DFT results

[HSE06 hybrid DFT] Al2In3P3Sb2 (Cm, monoclinic) (remark: doubtful: it includes the strain energy of another functional's geometry): energy of mixing from In5P3Sb2 and Al5P3Sb2 in the Cm structure = 9.608 meV/atom